Calculated properties

## Si2Te3, point defect Si_Te^{0} in a sheet, 30-atom cell
r2SCAN+SOC results
WF: 4.6 eV

## Sc2In2S in R-3m, (11-20) surface, 7.0 Å film
HSE06 results
WF: 3.3 eV

## In8Sn3 (100) in C2/m, monoclinic, 15.3 Å film
HSE12 results
remark: doubtful: the cells may differ in a second way, such as a distortion that only some of them made, so their differences needn't come from the stated change
WF: 3.9 eV

## rocksalt CeO (001), 7.4 Å film
r²SCAN results
WF: 2.3 eV

## VCr2Mn (100) in I4/mmm, tetragonal, 8.0 Å film
r²SCAN results
WF: 4.9 eV

## Mg2Sc3Ni2, film with its surfaces parallel to the (110) planes, about 11 Å thick (on the ordered crystal's own axes)
HSE06 results
remark: doubtful
WF: 3.6 eV

## BaScSn (100) in P4/nmm, tetragonal, 7.4 Å film
EV93 results
WF: 2.7 eV

## SrGaP (100) in Pnma, orthorhombic, 10.8 Å film
r2SCAN+rVV10 results
remark: doubtful
WF: 3.7 eV